Relaxed structures from a DFT study of an adlayer of PF3 on Rh(100)

They can include metastable forms and reference structures, such as a clean host or a free molecule. Learned potentials proposed many of the starting structures, and made any amorphous part.

A slab (F3PRh80), relaxed in rev-vdW-DF2 with the first 48 atoms held:
84
Lattice="10.7803 0 0 0 10.7803 0 0 0 25" pbc="T T F"
Rh 0 0 6
Rh 2.695 0 6
Rh 5.39 0 6
Rh 8.085 0 6
Rh 0 2.695 6
Rh 2.695 2.695 6
Rh 5.39 2.695 6
Rh 8.085 2.695 6
Rh 0 5.39 6
Rh 2.695 5.39 6
Rh 5.39 5.39 6
Rh 8.085 5.39 6
Rh 0 8.085 6
Rh 2.695 8.085 6
Rh 5.39 8.085 6
Rh 8.085 8.085 6
Rh 1.347 1.347 7.906
Rh 4.043 1.347 7.906
Rh 6.738 1.347 7.906
Rh 9.433 1.347 7.906
Rh 1.347 4.043 7.906
Rh 4.043 4.043 7.906
Rh 6.738 4.043 7.906
Rh 9.433 4.043 7.906
Rh 1.347 6.738 7.906
Rh 4.043 6.738 7.906
Rh 6.738 6.738 7.906
Rh 9.433 6.738 7.906
Rh 1.347 9.433 7.906
Rh 4.043 9.433 7.906
Rh 6.738 9.433 7.906
Rh 9.433 9.433 7.906
Rh 0 0 9.811
Rh 2.695 0 9.811
Rh 5.39 0 9.811
Rh 8.085 0 9.811
Rh 0 2.695 9.811
Rh 2.695 2.695 9.811
Rh 5.39 2.695 9.811
Rh 8.085 2.695 9.811
Rh 0 5.39 9.811
Rh 2.695 5.39 9.811
Rh 5.39 5.39 9.811
Rh 8.085 5.39 9.811
Rh 0 8.085 9.811
Rh 2.695 8.085 9.811
Rh 5.39 8.085 9.811
Rh 8.085 8.085 9.811
Rh 1.347 1.343 11.733
Rh 4.042 1.347 11.73
Rh 6.738 1.347 11.73
Rh 9.434 1.344 11.734
Rh 1.346 4.047 11.734
Rh 4.042 4.043 11.73
Rh 6.738 4.043 11.73
Rh 9.435 4.046 11.735
Rh 1.344 6.742 11.74
Rh 4.038 6.739 11.734
Rh 6.742 6.738 11.733
Rh 9.435 6.74 11.739
Rh 1.346 9.432 11.739
Rh 4.039 9.431 11.735
Rh 6.741 9.431 11.734
Rh 9.433 9.433 11.739
Rh 0.002 0.011 13.556
Rh 2.7 0.004 13.557
Rh 5.39 -0.001 13.556
Rh 8.081 0.005 13.557
Rh 0 2.693 13.552
Rh 2.694 2.695 13.555
Rh 5.39 2.695 13.555
Rh 8.086 2.695 13.556
Rh 0.001 5.379 13.557
Rh 2.699 5.386 13.557
Rh 5.39 5.391 13.555
Rh 8.081 5.386 13.557
Rh 2.706 8.082 13.557
Rh 5.391 8.085 13.552
Rh 8.074 8.082 13.556
Rh 0.001 8.084 13.698
P 10.721 8.216 15.837
F 1.199 8.758 16.624
F 9.629 9.096 16.567
F 10.509 6.893 16.675

A slab (F3PRh80), relaxed in rev-vdW-DF2 with the first 48 atoms held:
84
Lattice="10.7803 0 0 0 10.7803 0 0 0 25" pbc="T T F"
Rh 0 0 6
Rh 2.695 0 6
Rh 5.39 0 6
Rh 8.085 0 6
Rh 0 2.695 6
Rh 2.695 2.695 6
Rh 5.39 2.695 6
Rh 8.085 2.695 6
Rh 0 5.39 6
Rh 2.695 5.39 6
Rh 5.39 5.39 6
Rh 8.085 5.39 6
Rh 0 8.085 6
Rh 2.695 8.085 6
Rh 5.39 8.085 6
Rh 8.085 8.085 6
Rh 1.347 1.347 7.906
Rh 4.043 1.347 7.906
Rh 6.738 1.347 7.906
Rh 9.433 1.347 7.906
Rh 1.347 4.043 7.906
Rh 4.043 4.043 7.906
Rh 6.738 4.043 7.906
Rh 9.433 4.043 7.906
Rh 1.347 6.738 7.906
Rh 4.043 6.738 7.906
Rh 6.738 6.738 7.906
Rh 9.433 6.738 7.906
Rh 1.347 9.433 7.906
Rh 4.043 9.433 7.906
Rh 6.738 9.433 7.906
Rh 9.433 9.433 7.906
Rh 0 0 9.811
Rh 2.695 0 9.811
Rh 5.39 0 9.811
Rh 8.085 0 9.811
Rh 0 2.695 9.811
Rh 2.695 2.695 9.811
Rh 5.39 2.695 9.811
Rh 8.085 2.695 9.811
Rh 0 5.39 9.811
Rh 2.695 5.39 9.811
Rh 5.39 5.39 9.811
Rh 8.085 5.39 9.811
Rh 0 8.085 9.811
Rh 2.695 8.085 9.811
Rh 5.39 8.085 9.811
Rh 8.085 8.085 9.811
Rh 1.349 1.344 11.734
Rh 4.042 1.343 11.733
Rh 6.737 1.347 11.73
Rh 9.433 1.347 11.73
Rh 1.35 4.046 11.735
Rh 4.041 4.047 11.734
Rh 6.737 4.043 11.73
Rh 9.433 4.043 11.73
Rh 1.349 6.74 11.739
Rh 4.038 6.742 11.74
Rh 6.733 6.739 11.734
Rh 9.437 6.738 11.733
Rh 1.347 9.433 11.739
Rh 4.041 9.431 11.739
Rh 6.734 9.431 11.735
Rh 9.436 9.431 11.734
Rh 2.697 0.011 13.556
Rh 5.395 0.004 13.557
Rh 10.776 0.005 13.557
Rh 0.001 2.695 13.556
Rh 2.695 2.693 13.552
Rh 5.389 2.695 13.555
Rh 8.085 2.695 13.555
Rh 2.696 5.379 13.557
Rh 5.394 5.386 13.556
Rh 8.085 5.391 13.555
Rh 10.777 5.386 13.557
Rh 5.401 8.083 13.557
Rh 8.086 8.085 13.552
Rh 10.769 8.082 13.556
Rh 8.085 10.779 13.556
Rh 2.696 8.084 13.697
P 2.61 8.21 15.836
F 3.881 8.697 16.639
F 1.549 9.135 16.556
F 2.331 6.896 16.668

A slab (F3PRh80), relaxed in rev-vdW-DF2 with the first 48 atoms held:
84
Lattice="10.7803 0 0 0 10.7803 0 0 0 25" pbc="T T F"
Rh 0 0 6
Rh 2.695 0 6
Rh 5.39 0 6
Rh 8.085 0 6
Rh 0 2.695 6
Rh 2.695 2.695 6
Rh 5.39 2.695 6
Rh 8.085 2.695 6
Rh 0 5.39 6
Rh 2.695 5.39 6
Rh 5.39 5.39 6
Rh 8.085 5.39 6
Rh 0 8.085 6
Rh 2.695 8.085 6
Rh 5.39 8.085 6
Rh 8.085 8.085 6
Rh 1.347 1.347 7.906
Rh 4.043 1.347 7.906
Rh 6.738 1.347 7.906
Rh 9.433 1.347 7.906
Rh 1.347 4.043 7.906
Rh 4.043 4.043 7.906
Rh 6.738 4.043 7.906
Rh 9.433 4.043 7.906
Rh 1.347 6.738 7.906
Rh 4.043 6.738 7.906
Rh 6.738 6.738 7.906
Rh 9.433 6.738 7.906
Rh 1.347 9.433 7.906
Rh 4.043 9.433 7.906
Rh 6.738 9.433 7.906
Rh 9.433 9.433 7.906
Rh 0 0 9.811
Rh 2.695 0 9.811
Rh 5.39 0 9.811
Rh 8.085 0 9.811
Rh 0 2.695 9.811
Rh 2.695 2.695 9.811
Rh 5.39 2.695 9.811
Rh 8.085 2.695 9.811
Rh 0 5.39 9.811
Rh 2.695 5.39 9.811
Rh 5.39 5.39 9.811
Rh 8.085 5.39 9.811
Rh 0 8.085 9.811
Rh 2.695 8.085 9.811
Rh 5.39 8.085 9.811
Rh 8.085 8.085 9.811
Rh 1.347 1.343 11.733
Rh 4.043 1.347 11.73
Rh 6.738 1.347 11.73
Rh 9.434 1.344 11.734
Rh 1.346 4.047 11.734
Rh 4.042 4.043 11.73
Rh 6.738 4.043 11.73
Rh 9.435 4.046 11.735
Rh 1.344 6.741 11.74
Rh 4.038 6.739 11.734
Rh 6.742 6.738 11.733
Rh 9.435 6.74 11.739
Rh 1.346 9.431 11.739
Rh 4.039 9.431 11.735
Rh 6.741 9.431 11.734
Rh 9.433 9.432 11.739
Rh 0.003 0.01 13.556
Rh 2.699 0.004 13.557
Rh 8.081 0.004 13.557
Rh 0 2.693 13.552
Rh 2.694 2.695 13.555
Rh 5.39 2.695 13.555
Rh 8.086 2.695 13.556
Rh 0.002 5.379 13.557
Rh 2.699 5.386 13.556
Rh 5.39 5.391 13.555
Rh 8.081 5.386 13.557
Rh 2.707 8.083 13.557
Rh 5.391 8.085 13.552
Rh 8.075 8.082 13.556
Rh 5.39 10.779 13.556
Rh 0 8.084 13.698
P 10.705 8.18 15.839
F 1.222 8.596 16.641
F 9.692 9.143 16.575
F 10.37 6.869 16.655

A slab (F3PRh80), relaxed in rev-vdW-DF2 with the first 48 atoms held:
84
Lattice="10.7803 0 0 0 10.7803 0 0 0 25" pbc="T T F"
Rh 0 0 6
Rh 2.695 0 6
Rh 5.39 0 6
Rh 8.085 0 6
Rh 0 2.695 6
Rh 2.695 2.695 6
Rh 5.39 2.695 6
Rh 8.085 2.695 6
Rh 0 5.39 6
Rh 2.695 5.39 6
Rh 5.39 5.39 6
Rh 8.085 5.39 6
Rh 0 8.085 6
Rh 2.695 8.085 6
Rh 5.39 8.085 6
Rh 8.085 8.085 6
Rh 1.347 1.347 7.906
Rh 4.043 1.347 7.906
Rh 6.738 1.347 7.906
Rh 9.433 1.347 7.906
Rh 1.347 4.043 7.906
Rh 4.043 4.043 7.906
Rh 6.738 4.043 7.906
Rh 9.433 4.043 7.906
Rh 1.347 6.738 7.906
Rh 4.043 6.738 7.906
Rh 6.738 6.738 7.906
Rh 9.433 6.738 7.906
Rh 1.347 9.433 7.906
Rh 4.043 9.433 7.906
Rh 6.738 9.433 7.906
Rh 9.433 9.433 7.906
Rh 0 0 9.811
Rh 2.695 0 9.811
Rh 5.39 0 9.811
Rh 8.085 0 9.811
Rh 0 2.695 9.811
Rh 2.695 2.695 9.811
Rh 5.39 2.695 9.811
Rh 8.085 2.695 9.811
Rh 0 5.39 9.811
Rh 2.695 5.39 9.811
Rh 5.39 5.39 9.811
Rh 8.085 5.39 9.811
Rh 0 8.085 9.811
Rh 2.695 8.085 9.811
Rh 5.39 8.085 9.811
Rh 8.085 8.085 9.811
Rh 1.347 1.348 11.73
Rh 4.043 1.348 11.73
Rh 6.739 1.351 11.734
Rh 9.432 1.352 11.733
Rh 1.344 4.045 11.735
Rh 4.046 4.044 11.734
Rh 6.738 4.043 11.739
Rh 9.43 4.045 11.739
Rh 1.343 6.736 11.734
Rh 4.047 6.737 11.733
Rh 6.739 6.737 11.739
Rh 9.429 6.734 11.74
Rh 1.347 9.432 11.73
Rh 4.043 9.433 11.73
Rh 6.74 9.429 11.735
Rh 9.432 9.428 11.734
Rh -0.001 0 13.555
Rh 2.695 0 13.555
Rh 5.391 0 13.556
Rh 8.086 0.001 13.552
Rh 0.004 2.691 13.557
Rh 2.695 2.696 13.556
Rh 5.386 2.691 13.557
Rh 8.089 2.684 13.556
Rh 0.011 5.391 13.557
Rh 2.697 5.39 13.552
Rh 5.38 5.392 13.556
Rh 0.004 8.089 13.557
Rh 2.695 8.084 13.555
Rh 5.386 8.089 13.557
Rh 8.088 8.096 13.556
Rh 8.086 5.391 13.698
P 7.955 5.34 15.837
F 7.097 4.233 16.571
F 7.388 6.59 16.62
F 9.282 5.157 16.676

A slab (F3PRh80), relaxed in rev-vdW-DF2 with the first 48 atoms held:
84
Lattice="10.7803 0 0 0 10.7803 0 0 0 25" pbc="T T F"
Rh 0 0 6
Rh 2.695 0 6
Rh 5.39 0 6
Rh 8.085 0 6
Rh 0 2.695 6
Rh 2.695 2.695 6
Rh 5.39 2.695 6
Rh 8.085 2.695 6
Rh 0 5.39 6
Rh 2.695 5.39 6
Rh 5.39 5.39 6
Rh 8.085 5.39 6
Rh 0 8.085 6
Rh 2.695 8.085 6
Rh 5.39 8.085 6
Rh 8.085 8.085 6
Rh 1.347 1.347 7.906
Rh 4.043 1.347 7.906
Rh 6.738 1.347 7.906
Rh 9.433 1.347 7.906
Rh 1.347 4.043 7.906
Rh 4.043 4.043 7.906
Rh 6.738 4.043 7.906
Rh 9.433 4.043 7.906
Rh 1.347 6.738 7.906
Rh 4.043 6.738 7.906
Rh 6.738 6.738 7.906
Rh 9.433 6.738 7.906
Rh 1.347 9.433 7.906
Rh 4.043 9.433 7.906
Rh 6.738 9.433 7.906
Rh 9.433 9.433 7.906
Rh 0 0 9.811
Rh 2.695 0 9.811
Rh 5.39 0 9.811
Rh 8.085 0 9.811
Rh 0 2.695 9.811
Rh 2.695 2.695 9.811
Rh 5.39 2.695 9.811
Rh 8.085 2.695 9.811
Rh 0 5.39 9.811
Rh 2.695 5.39 9.811
Rh 5.39 5.39 9.811
Rh 8.085 5.39 9.811
Rh 0 8.085 9.811
Rh 2.695 8.085 9.811
Rh 5.39 8.085 9.811
Rh 8.085 8.085 9.811
Rh 1.348 1.348 11.73
Rh 9.432 1.348 11.73
Rh 4.043 1.351 11.734
Rh 6.737 1.352 11.734
Rh 1.351 4.044 11.734
Rh 4.043 4.043 11.739
Rh 6.737 4.043 11.739
Rh 9.429 4.045 11.735
Rh 1.352 6.737 11.733
Rh 4.046 6.735 11.739
Rh 6.734 6.734 11.74
Rh 9.428 6.737 11.734
Rh 1.348 9.433 11.73
Rh 4.045 9.429 11.735
Rh 6.736 9.429 11.734
Rh 9.432 9.433 11.73
Rh 0 0 13.555
Rh 2.696 0 13.555
Rh 5.39 0.002 13.552
Rh 8.084 0 13.555
Rh 0 2.696 13.556
Rh 2.691 2.691 13.557
Rh 5.39 2.685 13.556
Rh 8.089 2.691 13.557
Rh 0 5.391 13.552
Rh 2.684 5.394 13.556
Rh 8.096 5.394 13.556
Rh 0 8.084 13.555
Rh 2.691 8.089 13.557
Rh 5.39 8.097 13.557
Rh 8.089 8.089 13.557
Rh 5.39 5.391 13.698
P 5.378 5.257 15.838
F 4.204 4.512 16.588
F 6.578 4.568 16.6
F 5.341 6.595 16.679

A slab (F6P2Rh80), relaxed in rev-vdW-DF2 with the first 48 atoms held:
88
Lattice="10.7803 0 0 0 10.7803 0 0 0 25" pbc="T T F"
Rh 0 0 6
Rh 2.695 0 6
Rh 5.39 0 6
Rh 8.085 0 6
Rh 0 2.695 6
Rh 2.695 2.695 6
Rh 5.39 2.695 6
Rh 8.085 2.695 6
Rh 0 5.39 6
Rh 2.695 5.39 6
Rh 5.39 5.39 6
Rh 8.085 5.39 6
Rh 0 8.085 6
Rh 2.695 8.085 6
Rh 5.39 8.085 6
Rh 8.085 8.085 6
Rh 1.347 1.347 7.906
Rh 4.043 1.347 7.906
Rh 6.738 1.347 7.906
Rh 9.433 1.347 7.906
Rh 1.347 4.043 7.906
Rh 4.043 4.043 7.906
Rh 6.738 4.043 7.906
Rh 9.433 4.043 7.906
Rh 1.347 6.738 7.906
Rh 4.043 6.738 7.906
Rh 6.738 6.738 7.906
Rh 9.433 6.738 7.906
Rh 1.347 9.433 7.906
Rh 4.043 9.433 7.906
Rh 6.738 9.433 7.906
Rh 9.433 9.433 7.906
Rh 0 0 9.811
Rh 2.695 0 9.811
Rh 5.39 0 9.811
Rh 8.085 0 9.811
Rh 0 2.695 9.811
Rh 2.695 2.695 9.811
Rh 5.39 2.695 9.811
Rh 8.085 2.695 9.811
Rh 0 5.39 9.811
Rh 2.695 5.39 9.811
Rh 5.39 5.39 9.811
Rh 8.085 5.39 9.811
Rh 0 8.085 9.811
Rh 2.695 8.085 9.811
Rh 5.39 8.085 9.811
Rh 8.085 8.085 9.811
Rh 6.734 1.346 11.73
Rh 9.436 1.346 11.73
Rh 1.35 1.351 11.739
Rh 4.04 1.352 11.739
Rh 1.352 4.042 11.74
Rh 4.038 4.042 11.74
Rh 6.733 4.043 11.729
Rh 9.438 4.043 11.729
Rh 1.349 6.742 11.739
Rh 4.04 6.741 11.739
Rh 6.734 6.736 11.73
Rh 9.436 6.736 11.73
Rh 1.352 9.432 11.74
Rh 4.038 9.432 11.74
Rh 6.733 9.433 11.729
Rh 9.438 9.433 11.729
Rh 8.085 -0.001 13.549
Rh 8.085 5.39 13.549
Rh 2.694 2.694 13.553
Rh 5.398 2.695 13.556
Rh 8.085 2.695 13.554
Rh 10.772 2.695 13.556
Rh 5.4 5.387 13.554
Rh 10.77 5.387 13.554
Rh 2.695 8.084 13.553
Rh 5.398 8.085 13.556
Rh 8.085 8.085 13.554
Rh 10.772 8.085 13.556
Rh 5.4 10.777 13.554
Rh 10.77 10.777 13.554
Rh 2.695 5.386 13.694
Rh 2.695 10.776 13.694
P 2.705 0.151 15.835
P 2.696 5.538 15.835
F 1.498 0.836 16.589
F 3.873 0.911 16.577
F 1.509 6.262 16.585
F 3.885 6.258 16.583
F 2.693 4.204 16.682
F 2.752 9.599 16.683

A slab (F6P2Rh80), relaxed in rev-vdW-DF2 with the first 48 atoms held:
88
Lattice="10.7803 0 0 0 10.7803 0 0 0 25" pbc="T T F"
Rh 0 0 6
Rh 2.695 0 6
Rh 5.39 0 6
Rh 8.085 0 6
Rh 0 2.695 6
Rh 2.695 2.695 6
Rh 5.39 2.695 6
Rh 8.085 2.695 6
Rh 0 5.39 6
Rh 2.695 5.39 6
Rh 5.39 5.39 6
Rh 8.085 5.39 6
Rh 0 8.085 6
Rh 2.695 8.085 6
Rh 5.39 8.085 6
Rh 8.085 8.085 6
Rh 1.347 1.347 7.906
Rh 4.043 1.347 7.906
Rh 6.738 1.347 7.906
Rh 9.433 1.347 7.906
Rh 1.347 4.043 7.906
Rh 4.043 4.043 7.906
Rh 6.738 4.043 7.906
Rh 9.433 4.043 7.906
Rh 1.347 6.738 7.906
Rh 4.043 6.738 7.906
Rh 6.738 6.738 7.906
Rh 9.433 6.738 7.906
Rh 1.347 9.433 7.906
Rh 4.043 9.433 7.906
Rh 6.738 9.433 7.906
Rh 9.433 9.433 7.906
Rh 0 0 9.811
Rh 2.695 0 9.811
Rh 5.39 0 9.811
Rh 8.085 0 9.811
Rh 0 2.695 9.811
Rh 2.695 2.695 9.811
Rh 5.39 2.695 9.811
Rh 8.085 2.695 9.811
Rh 0 5.39 9.811
Rh 2.695 5.39 9.811
Rh 5.39 5.39 9.811
Rh 8.085 5.39 9.811
Rh 0 8.085 9.811
Rh 2.695 8.085 9.811
Rh 5.39 8.085 9.811
Rh 8.085 8.085 9.811
Rh 1.345 1.346 11.735
Rh 4.039 1.346 11.731
Rh 6.742 1.351 11.733
Rh 9.431 1.35 11.739
Rh 1.344 4.039 11.733
Rh 4.046 4.044 11.731
Rh 6.74 4.045 11.735
Rh 9.435 4.04 11.739
Rh 1.342 6.742 11.733
Rh 4.047 6.737 11.731
Rh 6.742 6.734 11.736
Rh 9.434 6.739 11.74
Rh 1.343 9.437 11.736
Rh 4.038 9.434 11.731
Rh 6.743 9.429 11.733
Rh 9.431 9.431 11.74
Rh 5.392 0 13.55
Rh 2.693 5.391 13.55
Rh 0.007 2.701 13.556
Rh 2.699 2.7 13.556
Rh 5.386 2.69 13.556
Rh 8.078 2.689 13.556
Rh 0.012 5.391 13.552
Rh 5.38 5.392 13.555
Rh 0.007 8.078 13.556
Rh 2.699 8.08 13.555
Rh 5.386 8.09 13.555
Rh 8.079 8.093 13.556
Rh 2.705 10.779 13.555
Rh 8.073 10.779 13.552
Rh 0 -0.001 13.695
Rh 8.085 5.391 13.695
P 10.65 0.075 15.836
P 8.222 5.323 15.836
F 9.649 1.064 16.554
F 9.191 4.304 16.555
F 8.661 6.619 16.624
F 10.256 9.548 16.63
F 1.159 0.446 16.669
F 6.922 4.999 16.674

A slab (F6P2Rh80), relaxed in rev-vdW-DF2 with the first 48 atoms held:
88
Lattice="10.7803 0 0 0 10.7803 0 0 0 25" pbc="T T F"
Rh 0 0 6
Rh 2.695 0 6
Rh 5.39 0 6
Rh 8.085 0 6
Rh 0 2.695 6
Rh 2.695 2.695 6
Rh 5.39 2.695 6
Rh 8.085 2.695 6
Rh 0 5.39 6
Rh 2.695 5.39 6
Rh 5.39 5.39 6
Rh 8.085 5.39 6
Rh 0 8.085 6
Rh 2.695 8.085 6
Rh 5.39 8.085 6
Rh 8.085 8.085 6
Rh 1.347 1.347 7.906
Rh 4.043 1.347 7.906
Rh 6.738 1.347 7.906
Rh 9.433 1.347 7.906
Rh 1.347 4.043 7.906
Rh 4.043 4.043 7.906
Rh 6.738 4.043 7.906
Rh 9.433 4.043 7.906
Rh 1.347 6.738 7.906
Rh 4.043 6.738 7.906
Rh 6.738 6.738 7.906
Rh 9.433 6.738 7.906
Rh 1.347 9.433 7.906
Rh 4.043 9.433 7.906
Rh 6.738 9.433 7.906
Rh 9.433 9.433 7.906
Rh 0 0 9.811
Rh 2.695 0 9.811
Rh 5.39 0 9.811
Rh 8.085 0 9.811
Rh 0 2.695 9.811
Rh 2.695 2.695 9.811
Rh 5.39 2.695 9.811
Rh 8.085 2.695 9.811
Rh 0 5.39 9.811
Rh 2.695 5.39 9.811
Rh 5.39 5.39 9.811
Rh 8.085 5.39 9.811
Rh 0 8.085 9.811
Rh 2.695 8.085 9.811
Rh 5.39 8.085 9.811
Rh 8.085 8.085 9.811
Rh 1.351 1.35 11.739
Rh 4.037 1.348 11.741
Rh 6.733 1.347 11.73
Rh 9.437 1.347 11.73
Rh 1.351 4.041 11.74
Rh 4.041 4.039 11.739
Rh 6.734 4.044 11.73
Rh 9.437 4.045 11.731
Rh 1.353 6.738 11.74
Rh 4.04 6.74 11.739
Rh 6.733 6.737 11.73
Rh 9.438 6.737 11.73
Rh 1.349 9.428 11.739
Rh 4.04 9.43 11.739
Rh 6.734 9.435 11.73
Rh 9.436 9.434 11.73
Rh 8.086 0.001 13.549
Rh 8.084 5.391 13.549
Rh 5.4 0.003 13.555
Rh 10.771 0.003 13.554
Rh 2.694 2.697 13.554
Rh 5.398 2.695 13.557
Rh 8.085 2.695 13.554
Rh 10.772 2.696 13.557
Rh 5.4 5.393 13.554
Rh 10.77 5.392 13.555
Rh 2.695 8.087 13.553
Rh 5.398 8.086 13.557
Rh 8.085 8.085 13.554
Rh 10.772 8.085 13.556
Rh 2.695 0.003 13.694
Rh 2.695 5.393 13.694
P 2.773 5.3 15.836
P 2.638 10.655 15.835
F 3.82 4.372 16.569
F 1.492 4.841 16.639
F 3.065 6.624 16.648
F 1.55 9.772 16.564
F 3.9 10.121 16.62
F 2.42 1.2 16.667

A slab (F6P2Rh80), relaxed in rev-vdW-DF2 with the first 48 atoms held:
88
Lattice="10.7803 0 0 0 10.7803 0 0 0 25" pbc="T T F"
Rh 0 0 6
Rh 2.695 0 6
Rh 5.39 0 6
Rh 8.085 0 6
Rh 0 2.695 6
Rh 2.695 2.695 6
Rh 5.39 2.695 6
Rh 8.085 2.695 6
Rh 0 5.39 6
Rh 2.695 5.39 6
Rh 5.39 5.39 6
Rh 8.085 5.39 6
Rh 0 8.085 6
Rh 2.695 8.085 6
Rh 5.39 8.085 6
Rh 8.085 8.085 6
Rh 1.347 1.347 7.906
Rh 4.043 1.347 7.906
Rh 6.738 1.347 7.906
Rh 9.433 1.347 7.906
Rh 1.347 4.043 7.906
Rh 4.043 4.043 7.906
Rh 6.738 4.043 7.906
Rh 9.433 4.043 7.906
Rh 1.347 6.738 7.906
Rh 4.043 6.738 7.906
Rh 6.738 6.738 7.906
Rh 9.433 6.738 7.906
Rh 1.347 9.433 7.906
Rh 4.043 9.433 7.906
Rh 6.738 9.433 7.906
Rh 9.433 9.433 7.906
Rh 0 0 9.811
Rh 2.695 0 9.811
Rh 5.39 0 9.811
Rh 8.085 0 9.811
Rh 0 2.695 9.811
Rh 2.695 2.695 9.811
Rh 5.39 2.695 9.811
Rh 8.085 2.695 9.811
Rh 0 5.39 9.811
Rh 2.695 5.39 9.811
Rh 5.39 5.39 9.811
Rh 8.085 5.39 9.811
Rh 0 8.085 9.811
Rh 2.695 8.085 9.811
Rh 5.39 8.085 9.811
Rh 8.085 8.085 9.811
Rh 6.736 1.346 11.735
Rh 9.429 1.346 11.731
Rh 1.351 1.351 11.733
Rh 4.04 1.35 11.739
Rh 1.351 4.045 11.736
Rh 4.044 4.04 11.739
Rh 6.734 4.039 11.733
Rh 9.437 4.044 11.731
Rh 1.352 6.734 11.736
Rh 4.045 6.74 11.74
Rh 6.732 6.742 11.733
Rh 9.437 6.736 11.731
Rh 1.353 9.429 11.733
Rh 4.042 9.432 11.74
Rh 6.733 9.437 11.736
Rh 9.428 9.434 11.73
Rh 0.002 0 13.55
Rh 2.688 2.688 13.556
Rh 5.396 2.701 13.556
Rh 8.089 2.7 13.556
Rh 10.776 2.69 13.556
Rh 5.402 5.39 13.552
Rh 8.082 5.39 13.55
Rh 10.77 5.391 13.555
Rh 2.688 8.093 13.556
Rh 5.396 8.078 13.556
Rh 8.089 8.08 13.555
Rh 10.776 8.09 13.555
Rh 2.683 10.778 13.552
Rh 8.095 10.778 13.555
Rh 5.39 -0.001 13.696
Rh 2.695 5.39 13.695
P 5.294 0.103 15.837
P 2.857 5.365 15.835
F 6.557 0.596 16.646
F 4.219 1.009 16.557
F 3.706 4.252 16.566
F 3.456 6.615 16.593
F 1.538 5.215 16.69
F 5.027 9.557 16.653

A slab (F9P3Rh80), relaxed in rev-vdW-DF2 with the first 48 atoms held:
92
Lattice="10.7803 0 0 0 10.7803 0 0 0 25" pbc="T T F"
Rh 0 0 6
Rh 2.695 0 6
Rh 5.39 0 6
Rh 8.085 0 6
Rh 0 2.695 6
Rh 2.695 2.695 6
Rh 5.39 2.695 6
Rh 8.085 2.695 6
Rh 0 5.39 6
Rh 2.695 5.39 6
Rh 5.39 5.39 6
Rh 8.085 5.39 6
Rh 0 8.085 6
Rh 2.695 8.085 6
Rh 5.39 8.085 6
Rh 8.085 8.085 6
Rh 1.347 1.347 7.906
Rh 4.043 1.347 7.906
Rh 6.738 1.347 7.906
Rh 9.433 1.347 7.906
Rh 1.347 4.043 7.906
Rh 4.043 4.043 7.906
Rh 6.738 4.043 7.906
Rh 9.433 4.043 7.906
Rh 1.347 6.738 7.906
Rh 4.043 6.738 7.906
Rh 6.738 6.738 7.906
Rh 9.433 6.738 7.906
Rh 1.347 9.433 7.906
Rh 4.043 9.433 7.906
Rh 6.738 9.433 7.906
Rh 9.433 9.433 7.906
Rh 0 0 9.811
Rh 2.695 0 9.811
Rh 5.39 0 9.811
Rh 8.085 0 9.811
Rh 0 2.695 9.811
Rh 2.695 2.695 9.811
Rh 5.39 2.695 9.811
Rh 8.085 2.695 9.811
Rh 0 5.39 9.811
Rh 2.695 5.39 9.811
Rh 5.39 5.39 9.811
Rh 8.085 5.39 9.811
Rh 0 8.085 9.811
Rh 2.695 8.085 9.811
Rh 5.39 8.085 9.811
Rh 8.085 8.085 9.811
Rh 1.347 1.349 11.736
Rh 4.037 1.343 11.729
Rh 6.743 1.343 11.729
Rh 9.433 1.349 11.736
Rh 1.349 4.044 11.735
Rh 4.039 4.046 11.73
Rh 6.742 4.046 11.73
Rh 9.431 4.044 11.735
Rh 1.342 6.735 11.738
Rh 4.043 6.743 11.737
Rh 6.737 6.743 11.737
Rh 9.438 6.735 11.738
Rh 1.341 9.436 11.739
Rh 4.043 9.427 11.737
Rh 6.738 9.427 11.738
Rh 9.439 9.436 11.739
Rh 2.706 2.692 13.55
Rh 5.39 2.695 13.548
Rh 8.074 2.692 13.549
Rh 0 8.083 13.549
Rh 2.702 0.007 13.554
Rh 5.39 0.008 13.555
Rh 8.078 0.007 13.554
Rh 0 5.392 13.555
Rh 2.703 5.383 13.554
Rh 5.39 5.382 13.556
Rh 8.078 5.384 13.554
Rh 5.39 8.085 13.554
Rh 0 10.778 13.556
Rh 0 2.695 13.694
Rh 2.695 8.085 13.689
Rh 8.085 8.085 13.69
P 10.769 2.825 15.838
P 2.454 8.094 15.824
P 8.321 8.076 15.825
F 9.127 6.924 16.543
F 1.661 9.256 16.541
F 1.191 3.513 16.595
F 9.595 3.57 16.584
F 1.753 6.881 16.553
F 9.007 9.297 16.555
F 10.733 1.485 16.672
F 7.018 8.005 16.712
F 3.756 8.149 16.713
